Relaxed structures from a DFT study of interstitial H near the interface of Al2O3 on In0.5Ga0.5As(110)

They can include metastable forms and reference structures, such as a clean host or a free molecule. Learned potentials proposed many of the starting structures, and made any amorphous part.

A periodic cell (Al60As54Ga30H5In24O90, charge +1), relaxed in r2SCAN:
263
Lattice="11.849 0 0 0 12.4576 0 0.4713 -0.3127 30.4117" pbc="T T T"
As 1.676 4.14 0.112
As 1.643 8.226 0.151
As 7.354 8.266 0.164
As 1.65 12.442 0.283
As 7.813 4.146 0.413
Ga 3.117 6.196 0.459
Ga 9.07 1.909 0.622
Ga 8.889 6.454 0.638
Ga 8.933 10.031 0.712
Ga 2.752 10.297 0.749
Ga 2.789 2.106 0.806
As 7.733 12.284 0.801
H 8.553 12.302 2.074
In 0.258 4.14 2.324
In 0.263 8.204 2.377
In 6.063 8.21 2.445
In 6.139 4.175 2.482
As 10.439 6.187 2.529
In 0.19 12.363 2.463
As 10.518 2.044 2.588
As 4.473 2.131 2.588
As 4.447 6.163 2.565
As 10.466 10.246 2.613
As 4.406 10.252 2.571
In 5.829 12.402 2.663
As 7.67 8.248 4.546
As 7.67 -0.046 4.585
Ga 3.092 2.045 4.646
Ga 9.064 2.054 4.608
As 1.714 4.106 4.565
As 7.681 4.114 4.609
Ga 3.144 6.143 4.636
Ga 9.067 6.182 4.616
As 1.7 8.167 4.575
Ga 2.981 10.258 4.581
Ga 9.052 10.3 4.644
As 1.736 12.398 4.607
H 4.868 11.499 6.635
In 0.144 -0.041 6.688
As 10.385 2.021 6.713
As 4.446 2.075 6.748
In 0.14 4.097 6.665
In 6.088 4.156 6.711
As 4.467 6.207 6.721
As 10.38 6.162 6.712
In 0.123 8.231 6.668
In 6.163 8.216 6.678
As 4.268 10.093 6.697
As 10.403 10.332 6.699
In 6.425 0.394 6.792
As 1.719 -0.045 8.782
Ga 9.086 2.06 8.844
As 1.717 4.095 8.771
As 7.666 4.095 8.812
Ga 3.09 6.166 8.785
Ga 9.041 6.165 8.809
As 1.679 8.216 8.779
As 7.687 8.251 8.794
Ga 3.003 10.297 8.84
Ga 9.071 10.311 8.776
As 7.738 -0.042 8.939
Ga 3.089 2.031 8.855
As 4.468 6.16 10.821
As 4.484 10.314 10.792
In 6.016 -0.027 10.949
In 11.989 -0.044 10.887
As 4.443 2.042 10.921
As 10.401 2.043 10.926
In 6.073 4.095 10.909
In 12.014 4.102 10.903
As 10.382 6.156 10.897
In 6.062 8.227 10.864
In 11.967 8.241 10.894
As 10.381 10.333 10.851
As 1.771 -0.087 12.937
Ga 3.126 6.171 12.888
As 1.769 8.252 12.918
Ga 3.163 10.319 12.87
Ga 8.919 10.35 12.856
As 7.597 -0.015 13.022
Ga 3.117 2.008 13.041
Ga 8.987 2.034 12.994
As 1.776 4.096 12.97
As 7.612 4.107 13.029
Ga 9.003 6.164 12.974
As 7.625 8.227 12.956
In 11.856 -0.115 14.876
As 10.269 10.29 14.859
As 4.583 10.39 14.87
As 10.456 2.042 14.994
As 4.391 6.165 14.991
As 10.436 6.171 15.005
In 6.011 8.216 15.05
In 11.948 8.325 14.953
In 12.04 4.098 15.055
As 4.459 2.002 15.166
In 6.013 4.087 15.153
In 6.231 -0.005 15.319
Ga 2.617 6.465 16.695
Ga 3.032 10.329 16.738
As 1.616 -0.08 16.921
Ga 8.913 10.266 16.924
Ga 2.799 2.043 17.027
As 7.93 3.829 16.999
Ga 9.018 6.023 17.021
As 7.574 8.065 17.171
As 1.393 8.503 17.15
Ga 9.612 1.749 17.337
As 1.504 4.271 17.325
As 7.806 -0.023 17.441
H 4.007 10.461 17.976
H 7.156 3.995 18.291
O 3.584 6.639 18.333
O 10.323 9.989 18.281
O 10.826 2.826 18.458
O 3.396 1.448 18.898
O 9.972 5.546 18.859
O 10.465 0.494 19.016
O 4.975 4.061 19.14
Al 11.343 4.445 19.104
Al 10.97 11.346 19.2
Al 2.097 0.138 19.29
Al 3.786 5.28 19.408
Al 3.853 7.842 19.589
Al 7.029 8.438 19.617
O 5.153 9.021 19.577
Al 9.73 9.099 19.717
O 8.038 9.868 19.679
O 0.778 11.182 19.726
O 8.751 7.657 19.873
Al 11.167 1.825 19.967
Al 4.017 2.678 19.995
O 6.255 11.558 20.068
O 2.767 4.079 20.236
O 3.186 11.274 20.246
O 1.101 1.359 20.274
Al 8.99 6.024 20.254
Al 4.843 10.607 20.329
O 5.927 2.291 20.415
Al 6.237 4.007 20.398
O 0.696 5.694 20.41
O 2.283 8.361 20.352
O 7.339 5.382 20.538
O 4.509 6.493 20.534
Al 1.868 10.105 20.535
O 10.936 3.602 20.746
O 11.273 8.539 20.661
Al 6.303 0.667 20.762
O 10.058 10.747 20.757
Al 8.084 11.19 20.765
Al 0.773 7.389 20.896
O 8.036 0.518 21.104
O 6.685 7.94 21.391
Al 1.649 4.607 21.499
Al 5.93 6.313 21.613
O 10.659 1.18 21.684
O 3.541 2.139 21.679
Al 1.851 1.778 21.803
O 5.438 4.49 21.923
O 9.814 5.927 21.874
Al 11.16 9.949 21.972
O 5.232 0.404 22.084
O 4.96 10.177 22.103
Al 9 1.397 22.23
Al 10.197 4.194 22.247
O 1.169 9.964 22.152
O 7.743 10.476 22.395
O 1.131 3.193 22.531
Al 6.439 9.246 22.548
O 8.732 3.133 22.607
O 2.611 5.436 22.72
O 0.554 7.075 22.709
O 1.407 0.49 22.964
Al 4.811 1.967 23
Al 10.613 7.148 23.003
Al 11.46 0.413 23.058
O 5.187 6.588 23.181
O 10.401 8.876 23.176
Al 4.744 11.596 23.24
Al 4.311 5.022 23.343
O 11.017 11.236 23.3
O 8.92 0.428 23.713
O 11.119 4.38 23.727
Al 1.946 9.658 23.713
O 2.875 8.178 23.828
O 6.439 1.959 23.895
Al 1.948 6.616 23.916
Al 7.939 11.375 23.951
Al 7.584 3.295 24.109
O 4.261 3.41 24.053
O 3.189 10.89 24.135
O 4.081 0.73 24.169
O 6.117 8.736 24.184
O 6.239 11.675 24.199
Al 0.455 2.988 24.308
O 11.168 1.551 24.369
Al 4.511 7.648 24.407
Al 2.336 0.556 24.491
O 10.111 6.711 24.626
Al 10.696 10.03 24.599
O 6.917 4.751 24.652
O 3.583 6.024 24.916
O 0.677 9.673 24.911
O 2.048 2.229 24.972
O 8.842 10.26 24.96
Al 9.494 1.269 25.228
Al 5.993 0.665 25.272
O 8.81 2.911 25.349
Al 11.217 5.332 25.266
O 0.891 6.393 25.392
Al 3.682 2.783 25.587
O 12.073 3.835 25.868
Al 6.537 8.512 25.9
O 2.041 -0.209 26.045
O 7.705 0.459 25.965
Al 3.31 11.014 25.971
O 7.507 7.013 26.072
O 4.804 8.179 26.133
Al 9.257 7.031 26.156
O 5.013 1.803 26.348
Al 6.836 5.311 26.283
O 4.911 11.457 26.324
O 10.756 10.319 26.376
Al 3.769 5.607 26.645
O 2.981 3.984 26.746
O 10.179 5.644 26.764
O 2.504 9.703 26.829
Al 0.639 9.944 26.766
Al 8.963 10.096 26.788
O 10.074 1.405 26.881
O 7.117 9.816 26.936
O 5.361 5.429 27.083
Al 1.17 6.815 27.138
Al 8.968 3.046 27.151
Al 1.311 3.667 27.258
O 9.434 8.368 27.289
O 2.887 6.957 27.439
O 7.717 4.306 27.48
Al 3.721 8.562 27.526
O 12.136 8.273 27.582
Al 7.903 0.335 27.728
Al 5.737 10.728 27.706
Al 1.748 0.32 27.812
O 0.933 1.973 27.822
O 0.729 5.271 27.953
O 0.487 11.458 27.961
O 9.059 11.462 27.986
Al 4.953 1.21 28.089
Al 11.075 1.851 28.237
O 6.268 -0.127 28.312
O 3.378 0.568 28.251
O 8.021 1.987 28.271
O 10.388 3.499 28.317
Al 10.843 5.202 28.347
O 4.713 9.58 28.508
Al 10.653 8.249 28.616
Al 6.93 3.321 28.845
Al 10.712 11.477 28.776
O 5.411 2.567 29.049
O 10.501 6.6 29.354
O 10.686 0.707 29.505
O 10.577 9.809 29.49
H 4.68 5.899 29.745

A periodic cell (Al60As54Ga30H5In24O90, charge +1), relaxed in r2SCAN:
263
Lattice="11.849 0 0 0 12.4576 0 0.4713 -0.3127 30.4117" pbc="T T T"
As 1.664 4.127 0.119
As 1.635 8.22 0.165
As 7.377 8.257 0.154
As 1.637 12.423 0.327
As 7.844 4.155 0.408
Ga 3.11 6.186 0.467
Ga 9.084 1.908 0.619
Ga 8.923 6.462 0.639
Ga 8.942 10.032 0.706
Ga 2.775 2.097 0.822
Ga 2.749 10.278 0.784
As 7.752 12.284 0.792
H 8.556 12.302 2.075
In 0.244 4.133 2.329
In 0.296 8.208 2.416
In 6.098 8.182 2.439
As 4.517 2.137 2.549
In 6.162 4.189 2.467
As 10.454 6.196 2.547
As 4.461 10.232 2.546
In 0.104 12.35 2.456
As 10.486 2.048 2.622
As 4.448 6.16 2.564
As 10.444 10.213 2.639
In 5.864 12.395 2.666
As 1.959 12.399 4.392
Ga 8.982 2.013 4.618
Ga 3.184 2.136 4.632
As 1.713 4.118 4.552
As 7.672 4.111 4.615
Ga 3.152 6.15 4.647
Ga 9.064 6.178 4.626
As 1.76 8.21 4.601
As 7.642 8.221 4.579
Ga 3.181 10.223 4.641
Ga 8.971 10.308 4.63
As 7.6 12.395 4.661
H 1.321 -0.023 5.781
As 4.46 2.028 6.746
As 10.305 2.097 6.724
In 0.161 4.105 6.669
In 6.081 4.097 6.718
As 4.463 6.152 6.727
As 10.385 6.16 6.715
In 0.158 8.214 6.676
In 6.072 8.216 6.691
As 10.31 10.232 6.711
As 4.484 10.309 6.717
In 6.057 -0.051 6.78
In 11.621 -0.062 7.144
As 1.738 -0.062 8.827
As 7.65 -0.056 8.846
Ga 3.071 2.06 8.816
As 1.693 4.104 8.791
As 7.633 4.108 8.829
Ga 3.083 6.164 8.779
Ga 9.034 6.162 8.816
As 1.704 8.232 8.777
As 7.639 8.213 8.791
Ga 3.083 10.282 8.758
Ga 8.971 10.292 8.814
Ga 8.98 2.045 8.853
As 4.443 6.153 10.828
As 4.472 10.315 10.787
As 10.356 10.321 10.847
In 11.969 -0.058 10.932
In 6.03 -0.042 10.923
As 4.424 2.016 10.897
As 10.36 2.019 10.909
In 6.036 4.085 10.92
In 11.974 4.08 10.912
As 10.377 6.159 10.898
In 6.039 8.218 10.873
In 11.968 8.246 10.881
Ga 3.101 6.162 12.888
As 1.752 8.248 12.918
Ga 3.155 10.307 12.864
Ga 8.904 10.347 12.86
As 1.765 -0.096 12.96
As 7.58 -0.02 13.021
Ga 3.109 2.003 13.024
Ga 8.972 2.023 12.995
As 1.756 4.083 12.965
As 7.598 4.1 13.025
Ga 8.987 6.161 12.97
As 7.609 8.222 12.96
In 11.841 -0.121 14.892
In 11.929 8.315 14.949
As 10.256 10.284 14.86
As 4.568 10.381 14.873
As 10.444 2.038 14.994
As 4.376 6.157 14.988
As 10.422 6.16 14.999
In 12.031 4.09 15.057
In 5.998 8.208 15.054
As 4.45 1.997 15.155
In 6.004 4.082 15.153
In 6.218 -0.013 15.318
Ga 2.608 6.459 16.695
Ga 3.01 10.308 16.735
As 1.613 -0.087 16.925
Ga 8.908 10.264 16.928
Ga 2.796 2.038 17.021
As 7.923 3.825 17
Ga 9.012 6.02 17.019
As 1.369 8.486 17.148
As 7.57 8.061 17.172
Ga 9.602 1.748 17.335
As 1.5 4.264 17.326
As 7.798 -0.025 17.44
H 3.976 10.419 17.981
H 7.156 3.987 18.297
O 3.583 6.641 18.331
O 10.325 9.99 18.279
O 10.818 2.823 18.456
O 3.4 1.45 18.894
O 9.973 5.544 18.855
O 10.468 0.492 19.016
O 4.978 4.065 19.135
Al 11.342 4.44 19.096
Al 10.977 11.345 19.197
Al 2.104 0.14 19.289
Al 3.79 5.284 19.405
Al 3.861 7.846 19.583
Al 7.036 8.439 19.616
O 5.162 9.024 19.577
Al 9.737 9.101 19.718
O 8.045 9.869 19.681
O 0.785 11.183 19.729
O 8.76 7.659 19.871
Al 11.17 1.824 19.964
Al 4.023 2.681 19.99
O 6.263 11.56 20.068
O 2.773 4.08 20.234
O 3.196 11.279 20.247
O 1.107 1.361 20.272
Al 8.997 6.026 20.253
O 2.292 8.367 20.348
Al 4.851 10.609 20.33
O 5.934 2.293 20.407
Al 6.243 4.011 20.391
O 0.706 5.7 20.41
O 7.345 5.384 20.535
O 4.518 6.497 20.529
Al 1.879 10.109 20.535
O 10.944 3.605 20.742
O 11.28 8.542 20.663
Al 6.312 0.67 20.757
O 10.066 10.749 20.757
Al 8.093 11.193 20.764
Al 0.782 7.394 20.894
O 8.045 0.521 21.103
O 6.695 7.942 21.39
Al 1.656 4.612 21.496
Al 5.938 6.315 21.608
O 10.667 1.183 21.683
O 3.551 2.14 21.676
Al 1.86 1.782 21.799
O 5.444 4.491 21.918
O 9.823 5.931 21.872
Al 11.17 9.953 21.971
O 5.247 0.409 22.083
O 4.971 10.179 22.103
Al 9.008 1.4 22.23
Al 10.207 4.198 22.244
O 1.179 9.968 22.152
O 7.754 10.479 22.395
O 1.139 3.196 22.528
Al 6.451 9.249 22.546
O 8.742 3.136 22.606
O 2.62 5.438 22.719
O 0.565 7.081 22.708
O 1.418 0.495 22.963
Al 4.823 1.971 22.998
Al 10.623 7.154 23
Al 11.47 0.418 23.056
O 5.196 6.59 23.177
O 10.413 8.882 23.178
Al 4.756 11.6 23.237
Al 4.32 5.025 23.339
O 11.027 11.241 23.299
O 8.929 0.432 23.713
O 11.128 4.385 23.724
Al 1.958 9.662 23.711
O 2.887 8.181 23.826
O 6.448 1.962 23.898
Al 1.958 6.62 23.913
Al 7.949 11.378 23.95
Al 7.595 3.298 24.11
O 4.272 3.414 24.051
O 3.203 10.892 24.133
O 4.092 0.733 24.166
O 6.131 8.737 24.181
O 6.249 11.677 24.2
Al 0.464 2.993 24.304
O 11.179 1.555 24.367
Al 4.524 7.65 24.404
Al 2.348 0.564 24.488
O 10.122 6.715 24.624
Al 10.71 10.037 24.599
O 6.93 4.756 24.651
O 3.594 6.029 24.914
O 0.691 9.681 24.912
O 2.059 2.236 24.97
O 8.856 10.266 24.962
Al 9.505 1.272 25.227
Al 5.998 0.664 25.277
O 8.822 2.913 25.348
Al 11.228 5.338 25.263
O 0.903 6.399 25.39
Al 3.693 2.79 25.585
O 12.084 3.841 25.863
Al 6.551 8.517 25.898
O 2.064 -0.2 26.045
O 7.714 0.463 25.968
Al 3.327 11.017 25.966
O 7.521 7.019 26.073
O 4.817 8.184 26.129
Al 9.271 7.038 26.156
Al 6.851 5.317 26.282
O 4.924 11.47 26.326
O 5.013 1.803 26.351
O 10.771 10.329 26.378
Al 3.783 5.613 26.644
O 2.995 3.99 26.745
O 10.195 5.653 26.764
O 2.519 9.709 26.826
Al 0.655 9.95 26.765
Al 8.977 10.103 26.789
O 10.088 1.408 26.879
O 7.13 9.822 26.935
Al 8.983 3.05 27.149
O 5.375 5.438 27.081
Al 1.184 6.821 27.135
Al 1.323 3.673 27.251
O 9.451 8.375 27.289
O 2.9 6.964 27.439
O 7.733 4.311 27.478
Al 3.736 8.567 27.521
O 12.153 8.28 27.581
Al 7.914 0.34 27.731
Al 5.751 10.734 27.707
Al 1.765 0.328 27.805
O 0.948 1.978 27.816
O 0.746 5.275 27.95
O 0.506 11.467 27.962
O 9.073 11.468 27.988
Al 4.96 1.217 28.096
Al 11.091 1.857 28.233
O 6.279 -0.121 28.315
O 3.386 0.574 28.282
O 8.039 1.993 28.273
O 10.405 3.504 28.311
Al 10.86 5.207 28.345
O 4.727 9.583 28.503
Al 10.671 8.255 28.616
Al 6.949 3.328 28.845
Al 10.728 11.484 28.775
O 5.429 2.577 29.044
O 10.527 6.605 29.353
O 10.706 0.714 29.504
O 10.595 9.815 29.49
H 4.66 5.885 29.742

A periodic cell (Al60As54Ga30H5In24O90, charge +1), relaxed in r2SCAN:
263
Lattice="11.849 0 0 0 12.4576 0 0.4713 -0.3127 30.4117" pbc="T T T"
As 1.664 4.134 0.115
As 1.63 8.242 0.159
As 7.351 8.27 0.159
As 1.664 12.448 0.273
As 7.814 4.15 0.415
Ga 3.093 6.202 0.459
Ga 9.066 1.906 0.619
Ga 8.89 6.463 0.641
Ga 8.928 10.036 0.705
Ga 2.787 2.114 0.833
Ga 2.75 10.3 0.777
As 7.723 12.288 0.786
H 8.538 12.304 2.064
In 0.228 4.137 2.317
In 0.277 8.227 2.402
In 6.051 8.214 2.438
In 0.174 12.363 2.424
In 6.116 4.182 2.468
As 10.445 6.207 2.533
As 10.49 2.038 2.604
As 4.463 2.128 2.618
As 4.429 6.172 2.555
As 10.448 10.248 2.619
As 4.408 10.268 2.59
In 5.848 12.407 2.679
As 1.7 4.138 4.546
As 7.615 -0.049 4.65
Ga 8.977 2.058 4.599
As 7.658 4.138 4.594
Ga 3.148 6.162 4.642
Ga 9.067 6.192 4.615
As 1.747 8.215 4.588
As 7.627 8.221 4.556
Ga 8.965 10.29 4.61
As 1.767 12.406 4.566
Ga 3.078 2.098 4.688
Ga 3.083 10.281 4.675
In 11.634 -0.046 6.229
As 4.467 2.045 6.745
As 10.319 2.107 6.702
In 0.167 4.121 6.66
In 6.088 4.114 6.705
As 4.471 6.169 6.718
As 10.393 6.176 6.713
In 0.165 8.23 6.662
In 6.081 8.232 6.678
As 4.493 10.325 6.698
As 10.322 10.252 6.689
In 6.066 -0.033 6.761
H 1.315 0.023 7.619
As 7.654 -0.038 8.834
Ga 9.006 2.032 8.831
As 1.72 4.114 8.784
As 7.668 4.112 8.802
Ga 3.1 6.182 8.772
Ga 9.05 6.181 8.806
As 7.674 8.246 8.766
As 1.729 8.256 8.765
Ga 3.194 10.249 8.783
Ga 9 10.343 8.794
Ga 3.191 2.132 8.868
As 1.948 -0.04 9.01
As 4.477 6.172 10.816
As 4.54 10.309 10.819
As 10.37 10.32 10.832
In 6.068 -0.025 10.931
In 11.921 -0.035 10.905
As 4.503 2.063 10.948
As 10.369 2.061 10.895
In 6.108 4.129 10.92
In 12.007 4.107 10.903
As 10.4 6.178 10.891
In 6.102 8.216 10.869
In 12.002 8.257 10.872
As 1.78 -0.078 12.907
Ga 3.135 6.177 12.879
As 1.778 8.26 12.916
Ga 3.175 10.321 12.863
Ga 8.935 10.359 12.861
As 7.618 -0.004 13.024
Ga 3.132 2.022 13.034
Ga 9.001 2.043 12.997
As 1.781 4.101 12.963
As 7.644 4.129 13.036
Ga 9.04 6.183 12.985
As 7.651 8.232 12.966
In 11.878 -0.106 14.867
As 10.288 10.3 14.861
As 4.597 10.401 14.86
As 10.474 2.048 14.992
As 4.4 6.171 14.983
As 10.464 6.183 15.017
In 6.019 8.222 15.045
In 11.97 8.34 14.961
In 6.027 4.095 15.147
In 12.058 4.103 15.057
As 4.47 2.01 15.162
In 6.244 0.003 15.314
Ga 2.632 6.47 16.693
Ga 3.063 10.348 16.739
As 1.63 -0.074 16.915
Ga 8.921 10.269 16.922
Ga 2.812 2.049 17.027
As 7.942 3.832 16.994
Ga 9.03 6.027 17.021
As 7.582 8.068 17.166
As 1.426 8.52 17.153
Ga 9.625 1.749 17.334
As 1.517 4.276 17.326
As 7.815 -0.018 17.438
H 4.048 10.5 17.968
H 7.171 3.996 18.289
O 3.597 6.635 18.332
O 10.329 9.988 18.278
O 10.838 2.827 18.455
O 3.404 1.447 18.898
O 9.98 5.547 18.858
O 10.475 0.494 19.011
O 4.984 4.058 19.14
Al 11.351 4.446 19.105
Al 10.975 11.345 19.199
Al 2.105 0.137 19.287
Al 3.794 5.277 19.407
Al 3.859 7.838 19.59
Al 7.034 8.436 19.614
O 5.157 9.018 19.572
Al 9.735 9.097 19.715
O 8.044 9.866 19.677
O 0.785 11.182 19.721
O 8.757 7.655 19.87
Al 11.174 1.825 19.965
Al 4.025 2.676 19.996
O 6.261 11.556 20.065
O 2.774 4.076 20.236
O 3.191 11.271 20.242
O 1.108 1.357 20.271
Al 8.996 6.023 20.253
Al 4.848 10.605 20.321
O 5.934 2.288 20.416
Al 6.245 4.005 20.399
O 0.702 5.691 20.409
O 2.289 8.358 20.352
O 7.345 5.38 20.537
O 4.514 6.49 20.536
Al 1.872 10.102 20.531
O 10.94 3.601 20.744
O 11.279 8.537 20.658
Al 6.308 0.664 20.761
O 10.064 10.746 20.754
Al 8.089 11.188 20.762
Al 0.778 7.387 20.896
O 8.042 0.515 21.102
O 6.691 7.939 21.388
Al 1.656 4.605 21.498
Al 5.936 6.311 21.613
O 10.665 1.178 21.681
O 3.547 2.138 21.68
Al 1.857 1.777 21.802
O 5.445 4.487 21.923
O 9.82 5.926 21.873
Al 11.166 9.947 21.97
O 5.236 0.401 22.081
O 1.174 9.963 22.148
O 4.966 10.174 22.096
Al 9.006 1.395 22.229
Al 10.201 4.192 22.247
O 7.749 10.474 22.392
O 1.135 3.191 22.529
Al 6.444 9.245 22.544
O 8.737 3.13 22.606
O 2.617 5.434 22.72
O 0.559 7.073 22.707
O 1.413 0.489 22.962
Al 4.817 1.964 23.001
Al 10.618 7.146 23.002
Al 11.465 0.411 23.057
O 5.193 6.585 23.18
O 10.406 8.874 23.173
Al 4.748 11.592 23.235
Al 4.318 5.02 23.343
O 11.022 11.234 23.297
O 8.926 0.426 23.711
O 11.123 4.379 23.726
Al 1.951 9.656 23.71
O 2.88 8.175 23.824
O 6.443 1.954 23.894
Al 1.953 6.613 23.915
Al 7.943 11.373 23.948
Al 7.587 3.291 24.109
O 4.267 3.408 24.053
O 3.196 10.885 24.132
O 4.085 0.726 24.167
O 6.122 8.734 24.18
O 6.243 11.671 24.194
Al 0.46 2.987 24.307
O 11.173 1.549 24.367
Al 4.516 7.646 24.404
Al 2.341 0.557 24.489
O 10.116 6.71 24.625
Al 10.701 10.028 24.596
O 6.921 4.748 24.65
O 3.587 6.023 24.915
O 0.682 9.671 24.908
O 2.053 2.229 24.969
O 8.848 10.258 24.957
Al 9.498 1.267 25.227
Al 5.991 0.655 25.274
O 8.814 2.908 25.347
Al 11.222 5.33 25.266
O 0.896 6.392 25.391
Al 3.687 2.784 25.587
O 12.077 3.834 25.867
Al 6.543 8.511 25.896
O 2.047 -0.211 26.041
O 7.708 0.456 25.962
Al 3.317 11.014 25.967
O 7.512 7.012 26.069
O 4.809 8.177 26.129
Al 9.262 7.03 26.155
O 5.015 1.801 26.347
Al 6.841 5.31 26.28
O 4.919 11.462 26.317
O 10.761 10.318 26.373
Al 3.773 5.607 26.645
O 2.985 3.984 26.746
O 10.184 5.644 26.764
O 2.51 9.703 26.824
Al 0.645 9.943 26.763
Al 8.968 10.096 26.784
O 10.079 1.404 26.879
O 7.122 9.816 26.93
Al 8.974 3.045 27.149
O 5.366 5.429 27.08
Al 1.174 6.815 27.137
Al 1.315 3.667 27.258
O 9.439 8.368 27.287
O 2.891 6.958 27.439
O 7.723 4.306 27.477
Al 3.727 8.561 27.521
O 12.14 8.273 27.58
Al 7.907 0.335 27.726
Al 5.743 10.729 27.701
Al 1.752 0.318 27.808
O 0.937 1.971 27.819
O 0.733 5.271 27.952
O 0.492 11.456 27.958
O 9.064 11.462 27.982
Al 4.956 1.211 28.09
O 3.383 0.562 28.249
Al 11.08 1.851 28.236
O 6.272 -0.127 28.309
O 8.026 1.987 28.269
O 10.393 3.498 28.316
Al 10.846 5.202 28.348
O 4.72 9.58 28.499
Al 10.658 8.249 28.615
Al 6.936 3.322 28.843
Al 10.716 11.477 28.772
O 5.417 2.568 29.046
O 10.504 6.601 29.353
O 10.692 0.705 29.503
O 10.579 9.81 29.488
H 4.65 5.9 29.739
